We ran LAK ΔSCF on r2SCAN geometries on an In atom (neighbours O at 2.02, 2.03, 2.04 and 2.06 Å; nearest metal In at 3.14 Å; 2.27 Å from the defect) at an O vacancy (charge +2; the missing O was bonded to 2 In, 1 Ga and 1 Zn; nearest metals In at 2.3 Å, Zn at 2.5 Å, In at 3.0 Å, Ga at 3.3 Å and Ga at 3.4 Å) in amorphous InGaZnO4 (cooled at 270 K/ps) (remark: not checked against measurements; a learned potential made the glass; includes a lasting rearrangement of the glass; without the cell's charged background, about 0.2 eV higher per unit of positive charge) and found that its In 3d binding energy relative to the average for indium in the defect-free film is 0.59 eV.